MgO (001) surface, 12.6 Å film by HSE -> theoretical energy gap 4.98 eV [experiment: bulk MgO (Fm-3m): band gap 7.8 eV (direct)]
In6Te3Se2S (space group Cm), sheet, 2 layers by PBE+D3(BJ) -> theoretical energy gap 0.79 eV